Calculated properties

r²SCAN+U, at 300 K with vibrations gives Nd2NiMnO6 in P21/c a r2SCAN+U volume at room temperature including vibrational effects of 11.56 Å³/atom.